{"compound": "pristine Cu(111) after an uptake of 1.5 Cl atoms nm⁻²", "system": "recoil ejection of CuCl from the surface, kick along the outward normal to the group CuCl as a whole with ligands that it shared with its neighbours, which has 9 Cu-Cu and 2 Cl-Cu bonds to the surface and whose Cu lies 1.84 Å below the highest atom, 0.66 nm² cell at 0 K, one trajectory after a recoil of 4.85 eV", "method": "r²SCAN molecular dynamics", "upward displacement of the CuCl after 199.4 fs [angstrom]": 3.52}